DFT results

HSE06 predicts that AlAs6Ga3In2 (C222) (+3% biaxial strain in the (001) plane) has a mean atomic volume of 25.3 A^3/atom.
LDA gives Sr2PdAl (R3m) a mean atomic volume of 31.2 A^3/atom.